HSE06+D3 run on Pb18TiSiO22 (space group I4), no spin finished: theoretical direct band gap = 2.71 eV, density = 9.41 g/cm3
DFT-HSE06 run on InSiO₃ (space group P3̄1m) finished: theoretical direct band gap = 4.35 eV, theoretical E_gap with SO coupling = 4.36 eV
DFT-HSE06 run on double perovskite Ba₂ScNbO₆ finished: theoretical direct band gap = 4.23 eV, theoretical E_gap with SO coupling = 4.20 eV
DFT-HSE06 run on TaNb₂O₇F (space group Cmm2), NM calculation finished: theoretical direct band gap = 4.58 eV, density = 6.20 g/cm3
DFT-HSE06 run on NaMgAs (space group P4/nmm) finished: theoretical direct band gap = 1.86 eV, theoretical E_gap with SO coupling = 1.76 eV
DFT-HSE06 run on CdZn₄Se₄S (space group Imm2) finished: theoretical direct band gap = 2.24 eV, density = 5.08 g/cm3, formation energy with respect to competing phases = 13 meV atom⁻¹
r²SCANh run on Bi₁₇Sc₆InO₃₆ (space group P1) finished: theoretical direct band gap = 3.48 eV, theoretical E_gap with SO coupling = 3.19 eV, density = 7.86 g/cm3, formation energy with respect to competing phases = 72 meV atom⁻¹
DFT-HSE06 run on pyrite-type MgSe₂ (space group Pa3̄) finished: theoretical direct band gap = 2.86 eV, theoretical E_gap with SO coupling = 2.62 eV
r²SCAN+U+rVV10 run on GaMoO₄ (space group I4₁md) finished: theoretical direct band gap = 2.19 eV
DFT-HSE06 run on PbZrO4 (space group I41/a) finished: theoretical direct band gap = 2.97 eV
DFT-r2SCAN run on B2 CsCl, NM calculation finished: theoretical direct band gap = 5.92 eV [experiment: CsCl (Pm-3m): band gap 8.2 eV]
DFT-HSE06 run on TlTeF₅ (space group Pnma) finished: theoretical direct band gap = 6.13 eV, theoretical E_gap with SO coupling = 5.64 eV
DFT-HSE06 run on Ba2DyBiO6 (space group C2/m) (remark: 4f levels left out) finished: theoretical direct band gap = 3.69 eV, theoretical E_gap with SO coupling = 3.69 eV
DFT-HSE06 run on La2W3O12 (space group C2/c) finished: theoretical direct band gap = 5.47 eV, theoretical E_gap with SO coupling = 5.36 eV, density = 6.50 g/cm3, formation energy with respect to competing phases = -19 meV atom⁻¹ [experiment: density 6570 kg/m³]
DFT-HSE06 run on Er₂O₂Se (space group P3̄m1) (remark: 4f levels left out) finished: theoretical direct band gap = 3.22 eV
DFT-HSE06 run on Ba₂YAgO₄ (space group P4/mmm) finished: theoretical direct band gap = 3.25 eV